[rev-vdW-DF2] Fe5Co2Ni3 [P4/mmm]: density of states at the Fermi level = 0.918 states/eV per atom, spin polarisation near the Fermi level = -60.89 %, largest spin moment on one atom = 2.627 μB
[DFT (PBE)] MoWSe2Te2 [#187]: hole mass (harmonic mean over directions) = 0.616 m_e
[DFT (PBE)] Li3SbO4 [I4/mmm]: calculated smallest direct gap = 1.611 eV
[DFT (r2SCAN)] Li4Mn3CoO8 [#3]: largest spin moment on one atom = 3.680 μB
[PET-MAD-S 1.6 (machine-learned potential)] GeSn5N8 [#166]: shear modulus (Hill average) = 107.0 GPa, Young's modulus (Hill average) = 269.7 GPa, elastic constant C11 = 360.6 GPa, elastic constant C12 = 113.8 GPa, elastic constant C13 = 90.54 GPa, elastic constant C33 = 379.1 GPa
[PET-OMat-S (machine-learned potential)] RbMnTe2 [#119], (001) biaxial strain, ε = -1.5%: volume = 35.1 Å³/atom
[DFT (PBE)] ZrWSe5 [#107], P = 1.5 GPa: calculated band gap = 0.00 eV
[DFT (r2SCAN)] LuPdIn [#189], (0001) biaxial strain, ε = -2% (remark: doubtful): energy relative to the unstrained cell = 8.203 meV/atom